Calculations on a free-standing HfO₂ slab (parent phase: tetragonal P42/nmc, orientation: (101), cation layers: 6) (indexed with a = 3.6 Å, b = 3.6 Å, c = 5.2 Å, no adsorbates, Al-doped in the first cation layer, 2 Al on Hf sites and 1 O vacancy per 45 Å² cell) with r2SCAN on r2SCAN+rVV10 geometries (remark: not checked against measurements; the doped film is only metastable) yield a solution energy (taking up corundum and giving off monoclinic HfO2) of 0.410 eV per Al and a change on doping in the vacuum-level step (face near the dopants minus far face) of 0.14 eV.